DFT results

## V3MoS5Se3 [P3m1]
DFT (r2SCAN) results
remark: doubtful: it includes the strain energy of another functional's geometry
enthalpy of formation: -0.94 eV atom⁻¹

## GaBrI₂ [P-1, No. 2]
rVV10 results
volume per atom: 37.8 Å3/atom